Simulation summary

Rh(CH<sub>2</sub>CHCH<sub>2</sub>)(CO)<sub>2</sub>(ads) → Rh(CH<sub>2</sub>CHCH)(CO)<sub>2</sub>(ads) + H(ads) on Rh(211) at a CO precoverage of 7.5 nm⁻², slab cell with a surface area of 1.07 nm² by harmonic transition-state theory on r2SCAN+rVV10//rev-vdW-DF2 (remark: the same calculation in rev-vdW-DF2 missed its lab check on clean surfaces' barriers; the barrier may be too high, as the path starts above the reactants' lowest state; the layer rearranges into a higher form than its reference, and a lower one may exist; the slab's lower magnetic state isn't used; may be too fast, as any rise to the separated fragments isn't counted) -> log₁₀ of the reaction probability per gas-surface collision at 300 °C, without blocking by the layer 0.0
the reaction ScCp2Cl* → ScCpCl* + (Cp)* on Al/Sc-terminated Al3Sc(111) precovered with 2.5 (Cp) per nm², 2.03 nm² cell by harmonic transition-state theory on r2SCAN+rVV10//rev-vdW-DF2 (remark: the same calculation in rev-vdW-DF2 missed its lab check on clean surfaces' barriers; the path may rise further; a lower path may have been missed; only an estimate, as no saddle converged; may be too fast, as any rise to the separated fragments isn't counted; DFT didn't follow the whole path) -> log₁₀ of the reaction probability per gas-surface collision at 300 °C, without blocking by the layer -7.9
elementary step RhF<sub>6</sub>* → RhF<sub>5</sub>* + F* on RhAl(110) (Al/Rh termination, Rh precoverage 15.8 nm⁻²), slab cell with a surface area of 1.01 nm² by harmonic transition-state theory on optB88-vdW//rev-vdW-DF2 (remark: the same calculation in rev-vdW-DF2 missed its lab check on clean surfaces' barriers; the surface itself rearranges; may be too fast, as any rise to the separated fragments isn't counted) -> log10 of the reactive uptake coefficient per gas-surface collision at T = 300 °C 0.0
reaction Ir(cod)(Cp)* → Ir(cod)* + (Cp)* on Ir(111) precovered with 5.6 CO per nm², 1.61 nm² cell, cod: 1,5-cyclooctadiene by harmonic transition-state theory on rev-vdW-DF2 (remark: this method missed its lab check on clean surfaces' barriers; the path may rise further; any barrier to entering the layer is left out; only an estimate, as no saddle converged; may be too fast, as any rise to the separated fragments isn't counted) -> log₁₀ of the reaction probability per gas-surface collision at 300 °C, without blocking by the layer -1.3
dissociation of adsorbed MoO<sub>2</sub>F<sub>2</sub> into adsorbed MoO<sub>2</sub>F and F on Al-precovered Mo(110) (14.3 Al atoms per nm²), slab cell with a surface area of 1.12 nm² by harmonic transition-state theory on rev-vdW-DF2 (remark: this method missed its lab check on clean surfaces' barriers; may be too fast, as any rise to the separated fragments isn't counted) -> log10 of the reactive uptake coefficient per gas-surface collision at T = 300 °C 0.0
step CH<sub>3</sub>OH* → CH<sub>3</sub>O* + H* on DMPD-precovered Ru(0001) (1.3 DMPD/nm²), 1.59 nm² cell, dmpd: 2,4-dimethylpentadienyl by harmonic transition-state theory on optB88-vdW//rev-vdW-DF2 (remark: the same calculation in rev-vdW-DF2 missed its lab check on clean surfaces' barriers; any barrier to entering the layer is left out) -> log₁₀ of the reaction probability per gas-surface collision at 300 °C, without blocking by the layer -1.0
the reaction NiCp(NO)* → Ni(Cp)* + NO* on Al/Ni-terminated NiAl(110) precovered with 3.0 (Cp) per nm², 1.64 nm² cell by harmonic transition-state theory on rev-vdW-DF2 (remark: this method missed its lab check on clean surfaces' barriers; any barrier to entering the layer is left out; may be too fast, as any rise to the separated fragments isn't counted) -> log₁₀ of the reaction probability per gas-surface collision at 300 °C, without blocking by the layer -0.1
the reaction Co(iPr-amd)2* → Co(iPr-amd)* + iPr-amd* on Si-terminated CoSi2(111) precovered with 2.0 N(CH3)2 per nm², 1.49 nm² cell, iPr-amd: N,N'-diisopropylacetamidinate by harmonic transition-state theory on RPBE//rev-vdW-DF2 (remark: a lower path may have been missed; only an estimate, as no saddle converged; may be too fast, as any rise to the separated fragments isn't counted; may be bound too weakly, as this method favours another spin) -> log₁₀ of the reaction probability per gas-surface collision at 300 °C, without blocking by the layer -40.1
Si<sub>2</sub>H<sub>6</sub>* dissociation to 2 SiH<sub>3</sub>* on the Si-terminated (112) surface of tetragonal MoSi<sub>2</sub> with 5.6 I adatoms per nm², slab cell with a surface area of 1.24 nm² by harmonic transition-state theory on RPBE//rev-vdW-DF2 (remark: the barrier may be far too high, as the path may not begin at the reactant's lowest pose; the surface itself rearranges; the layer rearranges into a higher form than its reference, and a lower one may exist; the search may have missed a lower arrangement of the layer) -> log₁₀ of the reaction probability per gas-surface collision at 300 °C, without blocking by the layer -32.3
Ti(CH<sub>3</sub>)Cl<sub>3</sub>* dissociation into Ti(CH<sub>2</sub>)Cl<sub>3</sub>* and H* on Si-terminated C54 TiSi<sub>2</sub>(111) with 8.8 Si adatoms per nm², slab cell with a surface area of 1.36 nm² by harmonic transition-state theory on RPBE//rev-vdW-DF2 (remark: only an estimate, as no saddle converged; may be too fast, as any rise to the separated fragments isn't counted) -> log10 of the reactive uptake coefficient per gas-surface collision at T = 300 °C -17.5
reaction Ni(iPr-dad)2* → Ni(CH3CH(CH3)NCHCHNC(CH3)CH3)(iPr-dad)* + H* on Ni/Si-terminated NiSi(111) precovered with 2.6 Si per nm², 1.54 nm² cell, iPr-dad: 1,4-diisopropyl-1,4-diazabutadiene by harmonic transition-state theory on RPBE//rev-vdW-DF2 (remark: DFT didn't follow the whole path; may be too fast, as any rise to the separated fragments isn't counted) -> log10 of the reactive uptake coefficient per gas-surface collision at T = 300 °C -16.9
the reaction AlH3(N(CH3)3)* → AlH2(N(CH3)3)* + H* on Al/Ir-terminated IrAl(110) precovered with 15.6 Ir per nm², 1.02 nm² cell by harmonic transition-state theory on r2SCAN+rVV10//rev-vdW-DF2 (remark: the same calculation in rev-vdW-DF2 missed its lab check on clean surfaces' barriers; may be too fast, as any rise to the separated fragments isn't counted) -> log10 of the reactive uptake coefficient per gas-surface collision at T = 300 °C 0.0
step SiH<sub>3</sub>Cl* → SiH<sub>3</sub>* + Cl* on Cl-precovered CoSi(100) (Co/Si termination, 8.5 Cl nm⁻²), slab cell with a surface area of 1.17 nm² by harmonic transition-state theory on RPBE//rev-vdW-DF2 (remark: the saddle has no imaginary mode on a rigid slab; the layer rearranges into a higher form than its reference, and a lower one may exist) -> log₁₀ of the reaction probability per gas-surface collision at 300 °C, without blocking by the layer -47.4
Al(CH<sub>3</sub>)Cl<sub>2</sub>(a) → Al(CH<sub>3</sub>)Cl(a) + Cl(a) on the Co(0001) facet by harmonic transition-state theory on RPBE//rev-vdW-DF2 (remark: further bonds break past the saddle) -> log10 of the reactive uptake coefficient per gas-surface collision at T = 300 °C -0.7